DFT results

the Ag₃PO₄(110)/CoAl₂O₄(110) heterojunction was studied in r2SCAN+rVV10 with HSE06 band edges, where its Ev(Ag₃PO₄) - Ev(CoAl₂O₄) equals -0.0396 eV and its Ec(Ag₃PO₄) - Ec(CoAl₂O₄) equals -3.36 eV.
a film of PbBrF(001) on SrTiO₃(100) was studied in r2SCAN+rVV10, where its work of interfacial separation equals 0.318 J m⁻², its minimum atom–atom distance between film and substrate equals 2.89 Å and its interface dipole equals -0.101 eV.
Co₂CuGe₂ (cobalt copper germanide) (P6̄m2, No. 187) was studied in r2SCAN meta-GGA, where its ρ equals 8.20 g cm⁻³, its decomposition energy (negative if stable) equals 210 meV/atom, its atomisation energy per atom equals 4.09 eV/atom and its N(EF) equals 0.34 per eV per atom.
a film of Ag(100) on V₂Se₉(110) was studied in r2SCAN+rVV10, where its minimum atom–atom distance between film and substrate equals 2.60 Å and its interface dipole equals -0.904 eV.